We ran r2SCAN+rVV10, against HSE06's band edges on substitutional zinc on the yttrium site (Zn_Y) in YMg2SbN4 in P2/c (remark: with a trapped carrier that spread in a larger cell) and found that its Zn acceptor binding energy measured from the VBM is 0.27 eV and its depth ΔE of the deepest defect level from the closer of Ec and Ev is 0.27 eV. We ran r2SCAN+rVV10 on NbSe2 (niobium diselenide) in P-62c and found that its sliding barrier ΔE_slide is 0.23 meV/Å^2 and its sliding barrier ΔE_slide (larger value if there are two inequivalent gaps) is 0.23 meV/Å^2. We ran hybrid DFT (HSE06) on ZnS2 (zinc disulfide) in P-42_1m and found that its net magnetic moment μ is 0.00 μ_B/atom. We ran DFT (r2SCAN) on the HfIr(010) surface in Cmcm and found that its surface energy per unit area is 1.92 J m⁻². When Mo4Tc4Ge8Si8H in P1 (non-spin-polarized) is calculated with DFT (r2SCAN), the average volume per atom is 14.2 Å^3/atom. When PbSnNb2S4 in P3m1 is calculated with DFT (r2SCAN), the shear modulus of elasticity is 18 GPa and the E is 49 GPa. We ran DFT (r2SCAN) on Li2PbCd13Se16 in I-42m and found that its average volume per atom is 28.5 Å^3/atom. When Na2Zr3As3S2 in I4/mmm is calculated with r2SCAN+rVV10, the computed band-gap energy is 0.00 eV.